Simulation summary

LAK on r2SCAN geometries predicts that a Zn atom (bonded to 4 O; 2.80 Å from the defect) at an O vacancy (charge +2; the missing O was bonded to 2 In and 1 Ga; nearest metals Ga at 2.0 Å, In at 2.4 Å, Zn at 2.8 Å, Ga at 2.8 Å and In at 2.8 Å) in amorphous InGaZnO4 of low density (4.75 g/cm³) (remark: such values missed their lab check; a learned potential made the glass; includes a lasting rearrangement of the glass) has a C_Q(⁶⁷Zn) of 33.4 MHz.
r2SCAN with HSE06 band edges gives a substitutional cadmium dopant in diamond cubic elemental silicon [No. 227] (growth conditions chosen to minimise the dopant's formation energy, chemical potentials of 0 eV (Cd) and 0 eV (Si) referenced to the elements) (remark: not checked against measurements) a defect formation energy of the -1 charge state for EF at the valence band edge of 3.23 eV and a defect formation energy of the -2 charge state for EF at the valence band edge of 4.30 eV.
RPBE//rev-vdW-DF2 gives the reaction CHCHO* → C2H2* + O* on Ir(211) an ETS − EIS, with the adsorbed reactant as initial state of 1.33 eV.
hybrid DFT (HSE06) gives a dangling bond on an N atom bonded to three Ga, near Si₃N₄/polar-GaN interfaces (0.8 Å into the GaN from interface 2, the N face, (000-1), of GaN against Si3N4, total charge 0, reaction: N-H + H′2 → N-H′ + HH′) (remark: one path at one site in one model; an end point may not be fully relaxed; not checked against measurements) a relative energy of the final state (zero = neutral passivated site alone + H₂ gas) of 0.43 eV.
scalar-relativistic r2SCAN gives an isolated pair of neutral H and Ca atoms (lowest electronic state found, head-on collision, by centre-of-mass energy) (remark: not checked against measurements) a distance of closest approach at 1000 eV of 0.1343 Å and a distance of closest approach at 3000 eV of 0.0637 Å.
hybrid DFT (HSE06) predicts that DB_Si (Ge2Si back-bond configuration) near the Si₀.₇₅Ge₀.₂₅(001)/SiO₂/HfO₂ interface (Si₀.₇₅Ge₀.₂₅ at the in-plane lattice constant of Si) (0.6 Å into the Si0.75Ge0.25 from interface 4, the lower (001) face of Si0.75Ge0.25 against SiO2, total charge 0, reaction: Si• + HF → Si-F + H) (remark: one path at one site in one model; a route with other bond changes is lower; the released atom ends up bonded, not free; not checked against measurements) has a forward activation energy of 1.71 eV and a reverse energy barrier of 1.69 eV.
optB88-vdW//rev-vdW-DF2 predicts that the formation of AlCl₂* and N(CH₃)₂* from Al(N(CH₃)₂)Cl₂* on the Al-terminated γ-TiAl(110) slab (remark: this method puts whole depositions too far uphill) has a ΔEr (each adsorbed species calculated separately) of 0.43 eV.
r2SCAN+rVV10 predicts that the reaction HfCl4 → HfCl3* + Cl* (dissociative adsorption) on bare α-quartz SiO2(0001), closed by siloxane bridges (slab model with a 1.44 nm² lateral cell) (remark: not checked against measurements; may be largely strain) has a reaction energy relative to the separated reactants of 3.08 eV.
HSE06 on r2SCAN geometries predicts that an O atom (bonded to 2 In, 1 Ga and 1 Zn; 3.81 Å from the defect) at interstitial H (charge +1; as a hydroxyl; nearest metals Ga at 2.4 Å, In at 2.7 Å, In at 2.7 Å, Ga at 3.0 Å and Zn at 3.3 Å) in amorphous In-Ga-Zn oxide (In:Ga:Zn = 1:3:2) (remark: such values missed their lab check; a learned potential made the glass) has a ¹⁷O quadrupole coupling constant (C_Q) of -3.18 MHz.
rev-vdW-DF2 gives loss of one H atom from adsorbed CHCC to the surface, forming CCC* and H*, on Si-terminated NbSi₂(10-12) (remark: the surface itself rearranges) a C–H distance in the transition state, breaking bond of 1.72 Å, a magnitude of the imaginary frequency at the transition state in the rigid-slab approximation of 1021 cm⁻¹, a transition-state net Bader charge of the adsorbate of -2.89 e and a change in forward activation energy on including zero-point energy of -0.17 eV.
RPBE//r2SCAN+rVV10 predicts that the reaction H* + H* → H2(g) (recombinative desorption) at the two atoms of one dimer (Si-H and Si-H) on otherwise clean Si(001)-2×1, with one C atom just under the site (2.36 nm² cell) (remark: r2SCAN+rVV10 missed its lab check on barriers; a lower path may exist) has a barrier height of 2.50 eV and a ΔE‡_rev (adsorbed products) of 0.61 eV.
HSE06-D3//r2SCAN+rVV10 gives the HBr/β-Si₃N₄(0001) adsorption system, bare surface (not dissociated, surface concentration 0.67E14 cm-2) (remark: not checked against measurements; the surface is metastable, as it has a lower form; at best metastable, as a reacted form is lower in r2SCAN+rVV10) an adsorption energy (negative if bound) of -0.95 eV.
DFT (r2SCAN) predicts that polar orthorhombic (Pca21) ZrO2 ((111) film at -3% biaxial strain, uniform polarization reversal with the polar and spacer layers swapping roles) (remark: not checked against measurements) has a switching barrier Eb of 18.2 meV per formula unit and a half the switched polarization along c of 57.9 μC cm⁻².
HSE06 (partly with r2SCAN force constants) + T-matrix and Boltzmann transport gives a cadmium-for-aluminum substitution in alpha-aluminum(III) oxide [No. 167] (direction-averaged, defect charge -1, carrier-phonon scattering not included) (remark: the same calculation in r2SCAN missed its lab check on dopants that give free carriers; the defect's scattering is probably a little low; may not be converged in the phonon mesh) a defect concentration giving ΔκL/κL,0 = −10% at 300 K of 1.9e+19 cm⁻³ and a defect concentration giving ΔκL/κL,0 = −50% at 300 K of 3.7e+20 cm⁻³.
rev-vdW-DF2 predicts that the reaction SiCl3OC(CH3)(CHC(CH3)(O))* → SiCl2OC(CH3)(CHC(CH3)(O))* + Cl* on Si-terminated IrSi(011) (axes b < a < c) (remark: this method missed its lab check) has an energy of the activated complex relative to the reactant in the gas phase of -1.40 eV.
r2SCAN+rVV10//rev-vdW-DF2 gives the formation of C* and O* from CO* on the Ru(10-15) facet with O preadsorbed at an areal density of 14.8 nm⁻² (slab area 1.35 × 10⁻¹⁴ cm² per cell) (remark: not checked against measurements; the surface itself rearranges; the layer rearranges into a higher form than its reference, and a lower one may exist; the search may have missed a lower arrangement of the layer) a ΔEr (each adsorbed species calculated separately) of 2.58 eV.